First-principles data

RPBE on r²SCAN geometries gives vacancy-mediated Fe diffusion in CuAl2 in I4/mcm, no. 140 (substitutional on the Al site, paired with V_Al) (remark: not checked against measurements) a vacancy–solute binding energy, positive for attraction of 0.07 eV.
optB86b-vdW on r²SCAN geometries gives vacancy-mediated Ga diffusion in NiAl in Pm-3m, no. 221 (substitutional on the Al site, paired with V_Al) (remark: not checked against measurements) a vacancy–solute binding energy, positive for attraction of 0.09 eV.